Computed values

trilayer nickelate La438, P-for-Ni substitution (site 2 of 2), 1 out of 6 | r2SCAN | N(E) within ~0.4 eV of E_F 0.142 states/eV per atom | spin polarization P close to the Fermi level 0.81 % | net magnetic moment of the simulation cell (spin only) 4.893 μB | max. atomic spin moment m_s 1.105 μB